1. In2Sb2S3Te3 (Pm), sheet, 2 layers: rev-vdW-DF2 (remark: doubtful) workfunction 5.32 eV
2. TiBiAl2O6 (R3), neutral Li interstitial, 40-atom cell: BEEF-vdW density of electronic states g(E) within roughly 0.4 eV on either side of the Fermi level 0.276 states/eV per atom, spin polarization P close to the Fermi level 93.71 %, net spin magnetization integrated over the cell 5.001 μB, largest single-site spin moment (m_max) 1.057 μB
3. orthorhombic Ag3BiTe4 (Pmn2_1): r²SCAN formation energy -0.04 eV atom⁻¹
4. Ni4ZnAl3 (P4/mmm), (110) surface, 8.1 Å film: HSE12 calculated band gap 0.00 eV
5. monoclinic AuAlS2 (C2/c): PET-MAD-S 1.6 (machine-learned potential) lowest optical-branch frequency at the BZ center (negative for an imaginary mode) 58.38 cm^-1
6. TiV3C2P2 (P3m1), (11-20) surface, 4.6 Å film: HSE06 calculated band gap 0.00 eV
7. Ti2In2N (R-3m), neutral N interstitial, 35-atom cell: BEEF-vdW density of electronic states g(E) within roughly 0.4 eV on either side of the Fermi level 0.507 states/eV per atom
8. tetragonal LaIr2GeSi (I4mm), (100)-oriented surface, 4.1 Å slab: r²SCAN density of electronic states g(E) within roughly 0.2 eV on either side of the Fermi level 0.495 states/eV per atom
9. cubic CrIrGa2 (Fm-3m), (110)-oriented surface, 10.7 Å slab: MS-B86bl density of electronic states g(E) within roughly 0.2 eV on either side of the Fermi level 0.369 states/eV per atom, spin polarization P close to the Fermi level 3.86 %, largest single-site spin moment (m_max) 3.506 μB
10. Co3Ni (Pmmn): PBEsol density of electronic states g(E) within roughly 0.2 eV on either side of the Fermi level 0.696 states/eV per atom, spin polarization P close to the Fermi level -54.20 %, largest single-site spin moment (m_max) 1.673 μB
11. monoclinic In3GaAl2P6 (Pm), neutral antisite gallium on the indium sublattice (GaIn) (site 2 of 3), 24-atom simulation cell, with respect to the elemental phases: r²SCAN defect formation enthalpy ΔH_f -0.27 eV
12. orthorhombic BaLaCuS3 (Cmcm): HSE06 50th-percentile optical transition energy 6.847 eV
13. cubic TaFe (Pm-3m): SOGGA density of electronic states g(E) within roughly 0.4 eV on either side of the Fermi level 0.821 states/eV per atom, spin polarization P close to the Fermi level 56.82 %, largest single-site spin moment (m_max) 1.139 μB
14. Cd4HgS2Se3 (Cm), neutral Se interstitial, 30-atom cell, from the pure elements: r²SCAN defect formation enthalpy ΔH_f 1.51 eV
15. hexagonal Sc2InSe (P6_3/mmc): HSE06 calculated band gap 0.00 eV
16. A15 Cr, substitutional tantalum impurity (TaCr) (14-fold site), on 1 of 32 sublattice sites: HSE06 density of electronic states g(E) within roughly 0.4 eV on either side of the Fermi level 0.418 states/eV per atom
17. trigonal GaAlAsSb (P3m1), neutral antisite gallium on the antimony sublattice (GaSb) (next to 4 Ga), 36-atom supercell: r²SCAN calculated gap between the highest occupied and lowest unoccupied levels 0.000 eV
18. beta-Mg2Si, substitutional selenium on the silicon site (SeSi), on 1 of 16 sublattice sites: r²SCAN (remark: doubtful) net spin magnetization integrated over the cell 0.499 μB, largest single-site spin moment (m_max) 0.010 μB
19. monoclinic WCl3Br (C2/m), substitutional iodine on the chlorine site (ICl) (2-fold site), 4.17% I substitution: r2SCAN+D3(BJ) unit-cell parameter a 12.34 Å, cell parameter along the b axis 6.641 Å, c-axis length 8.031 Å, ⟨d_NN⟩ (dopant site, 2-fold coordination) 2.659 Å, ΔV_atom/V_atom 1.888 %
20. Rb2AgNbSe4 (Fddd), (100) surface, 6.0 Å film: SCAN+rVV10 ionization energy 4.12 eV
21. orthorhombic Cs2CaCl2IBr (Cmcm): PBEsol volume 38.0 A^3/atom
22. PtAgBi2 (P-3m1), (10-10) surface, 3.8 Å film: r²SCAN density of electronic states g(E) within roughly 0.2 eV on either side of the Fermi level 0.253 states/eV per atom
23. Ba2SnBi2 (P4/mbm), neutral Sn vacancy, 30-atom cell, from the pure elements: BEEF-vdW (remark: doubtful: it includes the strain energy of another functional's geometry) defect formation enthalpy ΔH_f 0.31 eV
24. Li2PdTeO6 (R3), As substituting for Te, 1 in 4: PBEsol net spin magnetization integrated over the cell 1 μB, largest single-site spin moment (m_max) 0.081 μB